* Ca3Al2O6 (calcium aluminum oxide) [I4/mmm, No. 139], neutral vacant O site: r2SCAN change in total cell magnetization due to one vacancy 0.00 μ_B
* InHf4N3 (indium hafnium nitride) [P63/mmc, No. 194], neutral vacant In site: r2SCAN change in total cell magnetization due to one vacancy 0.00 μ_B